Calculated properties

Task: estimate the Boltzmann equation in PET-MAD, on a structure that the potential relaxed and DFT didn't result for CuReN2 (space group P63/mmc) (temperature: 300).
Answer: ratio of coherences' conductivity κC to total lattice thermal conductivity at 300 K (Boltzmann equation, machine-learned force field) 0.0 %, four-phonon scattering fraction for heat-carrying phonons at 300 K (BTE, MLIP) 10 % and phonon MFP at 50% of cumulative κL at 300 K from the Boltzmann transport equation with an MLIP 218.1 nm

Q: What does r²SCAN give for Zr2Ag2Al (space group I4/mmm)?
A: The magnetization M is 0.00 μ_B/atom.

Q: What does r2SCAN+rVV10 give for NiBi6Br (space group C2/m)?
A: The density is 9.04 g/cm3, the formation energy with respect to competing phases is 46 meV atom⁻¹, the cohesion energy is 2.80 eV atom⁻¹ and the density of states at the Fermi energy is 0.28 per eV per atom.

Task: estimate the r²SCAN result for Mg3WO6 (space group R3).
Answer: formation energy from the elements -2.76 eV atom⁻¹